compound; symmetry; system; method; remark; result
RbICl; P-1; rubidium-site barium (Ba_Rb), sublattice concentration 1/10; vdW-DF-C09; doubtful: it includes the strain energy of another functional's geometry; substitution energy -1.89 eV
(11-20)-oriented LuLiTe2 surface; R-3m; 14.7 Å thick film; LDA; doubtful: it includes the strain energy of another functional's geometry; γ_surf 0.73 J m-2